Computed values

reaction Mo((CH3)3CN)2Cl2(g) → Mo(s) + 2 CH3C(CH2)CH3(g) + Cl2(g) + H2(g) + N2(g) / rev-vdW-DF2 (remark: this method missed its lab check, putting depositions too far uphill) / reaction energy (electronic): 4.66 eV / free energy change of the reaction at 200 °C, 1 bar of each gas: 1.44 eV / free energy change of the reaction at 300 °C, 1 bar of each gas: 0.86 eV / free energy change of the reaction at 400 °C, 1 bar of each gas: 0.29 eV
reaction Ta(N(CH3)2)5(g) + 49/2 SiH2Cl2(g) → TaSi2(s) + 4 SiHCl3(g) + 37/2 SiCl2(g) + 10 H2(g) + 10 CH4(g) + 5 NH3(g) / RPBE//rev-vdW-DF2 (remark: this method missed its lab check, putting depositions too far uphill) / reaction energy (electronic): 12.02 eV / free energy change of the reaction at 200 °C, 1 bar of each gas: -3.00 eV / free energy change of the reaction at 300 °C, 1 bar of each gas: -6.09 eV / free energy change of the reaction at 400 °C, 1 bar of each gas: -9.15 eV
reaction 2 Ni(CH2CHCH2)Cp(g) + SiHCl3(g) + 3/5 H2(g) → Ni2Si(s) + 16/5 CpH(g) + 3 HCl(g) / r²SCAN+rVV10//rev-vdW-DF2 (remark: this method missed its lab check, putting depositions too far uphill) / reaction energy (electronic): 0.57 eV / free energy change of the reaction at 200 °C, 1 bar of each gas: -1.27 eV / free energy change of the reaction at 300 °C, 1 bar of each gas: -1.63 eV / free energy change of the reaction at 400 °C, 1 bar of each gas: -1.97 eV
reaction Ru(cod)(CO)3(g) + 22 O3(g) → Ru(s) + 8 CO2(g) + 3 CO(g) + 22 O2(g) + 6 H2O(g), cod: 1,5-cyclooctadiene / optB88-vdW//rev-vdW-DF2 (remark: this method missed its lab check, putting depositions too far uphill) / reaction energy (electronic): -73.14 eV / free energy change of the reaction at 200 °C, 1 bar of each gas: -84.24 eV / free energy change of the reaction at 300 °C, 1 bar of each gas: -86.59 eV / free energy change of the reaction at 400 °C, 1 bar of each gas: -88.88 eV
reaction Rh(EtCp)(cod)(g) + 9/2 CH3CH(CH3)OH(g) → Rh(s) + 9/2 CH3C(CH3)O(g) + 15/2 C2H4(g), cod: 1,5-cyclooctadiene / rev-vdW-DF2 (remark: this method missed its lab check, putting depositions too far uphill) / reaction energy (electronic): 5.96 eV / free energy change of the reaction at 200 °C, 1 bar of each gas: -0.61 eV / free energy change of the reaction at 300 °C, 1 bar of each gas: -1.81 eV / free energy change of the reaction at 400 °C, 1 bar of each gas: -3.01 eV
reaction Ni(EtCp)2(g) + 2 SiH3N(CH3)2(g) → NiSi2(s) + 2 cyclo[C(CCH2)CHCHCHCH](g) + 2 CH3NCH2(g) + 7 H2(g) / optB88-vdW//rev-vdW-DF2 (remark: this method missed its lab check, putting depositions too far uphill) / reaction energy (electronic): 6.95 eV / free energy change of the reaction at 200 °C, 1 bar of each gas: 0.78 eV / free energy change of the reaction at 300 °C, 1 bar of each gas: -0.24 eV / free energy change of the reaction at 400 °C, 1 bar of each gas: -1.28 eV
reaction 6 Al(C2H5)3(g) + 1/2 [ScBr3]2(g) → Al3Sc(s) + 3 Al(C2H5)2Br(g) + 6 C2H4(g) + 6 C2H6(g) / rev-vdW-DF2 (remark: this method missed its lab check, putting depositions too far uphill) / reaction energy (electronic): 0.58 eV / free energy change of the reaction at 200 °C, 1 bar of each gas: -4.57 eV / free energy change of the reaction at 300 °C, 1 bar of each gas: -5.58 eV / free energy change of the reaction at 400 °C, 1 bar of each gas: -6.56 eV
reaction 31 Ni(tmeda)Cl2(g) + 12 SiCl4(g) + 55 H2(g) → Ni31Si12(s) + 31 tmeda(g) + 110 HCl(g), tmeda: tetramethylethylenediamine / RPBE//rev-vdW-DF2 (remark: this method missed its lab check, putting depositions too far uphill) / reaction energy (electronic): 23.00 eV / free energy change of the reaction at 200 °C, 1 bar of each gas: -17.63 eV / free energy change of the reaction at 300 °C, 1 bar of each gas: -25.47 eV / free energy change of the reaction at 400 °C, 1 bar of each gas: -33.24 eV
reaction Ru(acac)2(CO)2(g) + SiH4(g) → RuSi(s) + 2 CH3CHO(g) + 2 C2H4(g) + 4 CO(g) + H2(g), acac: acetylacetonate / optB88-vdW//rev-vdW-DF2 (remark: this method missed its lab check, putting depositions too far uphill) / reaction energy (electronic): 5.20 eV / free energy change of the reaction at 200 °C, 1 bar of each gas: -0.50 eV / free energy change of the reaction at 300 °C, 1 bar of each gas: -1.59 eV / free energy change of the reaction at 400 °C, 1 bar of each gas: -2.66 eV
reaction 10/3 NbSi2(s) + NbCp(CO)4(g) → 2 SiO2(s) + 13/3 NbC(s) + 14/3 SiC(s) + 5/2 H2(g) / r²SCAN+rVV10//rev-vdW-DF2 (remark: this method missed its lab check, putting depositions too far uphill) / reaction energy (electronic): -15.83 eV / free energy change of the reaction at 200 °C, 1 bar of each gas: -16.14 eV / free energy change of the reaction at 300 °C, 1 bar of each gas: -16.07 eV / free energy change of the reaction at 400 °C, 1 bar of each gas: -16.01 eV
the reaction TiCl4(g) + 4 SiH2I2(g) → TiSi2(s) + 2 SiCl2(g) + 8 HI(g) / optB88-vdW//rev-vdW-DF2 (remark: this method missed its lab check, putting depositions too far uphill) / reaction energy (electronic): 8.33 eV / free energy change of the reaction at 200 °C, 1 bar of each gas: 4.86 eV / free energy change of the reaction at 300 °C, 1 bar of each gas: 4.23 eV / free energy change of the reaction at 400 °C, 1 bar of each gas: 3.59 eV
reaction Rh(s) + RhF6(g) → 2 RhF3(s) / optB88-vdW//rev-vdW-DF2 (remark: this method missed its lab check, putting depositions too far uphill) / reaction energy (electronic): -4.48 eV / free energy change of the reaction at 200 °C, 1 bar of each gas: -3.33 eV / free energy change of the reaction at 300 °C, 1 bar of each gas: -3.11 eV / free energy change of the reaction at 400 °C, 1 bar of each gas: -2.88 eV
reaction Ir(CH2CHCH2)3(g) + Al(C2H5)3(g) → IrAl(s) + 15/2 C2H4(g) / RPBE//rev-vdW-DF2 (remark: this method missed its lab check, putting depositions too far uphill) / reaction energy (electronic): -0.36 eV / free energy change of the reaction at 200 °C, 1 bar of each gas: -4.65 eV / free energy change of the reaction at 300 °C, 1 bar of each gas: -5.46 eV / free energy change of the reaction at 400 °C, 1 bar of each gas: -6.26 eV
the reaction Co(CO)4(g) → Co(s) + 4 CO(g) / r²SCAN+rVV10//rev-vdW-DF2 (remark: this method missed its lab check, putting depositions too far uphill) / reaction energy (electronic): 2.46 eV / free energy change of the reaction at 200 °C, 1 bar of each gas: 0.37 eV / free energy change of the reaction at 300 °C, 1 bar of each gas: -0.02 eV / free energy change of the reaction at 400 °C, 1 bar of each gas: -0.41 eV
reaction 3 Ir(Me-amd)(CO)2(g) + 5 SiH4(g) → Ir3Si5(s) + 3 CH3CHNCH3(g) + 3 HCN(g) + 6 CO(g) + 23/2 H2(g), Me-amd: N,N'-dimethylacetamidinate / RPBE//rev-vdW-DF2 (remark: this method missed its lab check, putting depositions too far uphill) / reaction energy (electronic): 3.43 eV / free energy change of the reaction at 200 °C, 1 bar of each gas: -7.22 eV / free energy change of the reaction at 300 °C, 1 bar of each gas: -9.15 eV / free energy change of the reaction at 400 °C, 1 bar of each gas: -11.10 eV
reaction Ti(C6H6)2(g) + 3 Al(CH3)3(g) → Al3Ti(s) + 7/2 C6H6(g) + 9 H2(g) / RPBE//rev-vdW-DF2 (remark: this method missed its lab check, putting depositions too far uphill) / reaction energy (electronic): 2.17 eV / free energy change of the reaction at 200 °C, 1 bar of each gas: -2.68 eV / free energy change of the reaction at 300 °C, 1 bar of each gas: -3.42 eV / free energy change of the reaction at 400 °C, 1 bar of each gas: -4.17 eV